Calculated properties

DFT (PBEsol) gives ZnIn2Se4 [Aem2] ((001) in-plane biaxial strain of -1.2%) an electron band mass of 0.09 m_e.